Computed values

bare Ru(0001), RuO4 adsorbed on a full inhibitor layer of benzenethiol (bound by PhSH → C6H5S* + ½ H2; 1.9 per nm²), less one molecule per cell,, 1.57 nm² cell | r2SCAN+rVV10 | shortest distance from the molecule's O to the surface's Ru 1.95 Å | height of the precursor's Ru above the undisturbed layer's top heavy atom 0.6 Å | net Bader charge of the adsorbed molecule -1.42 e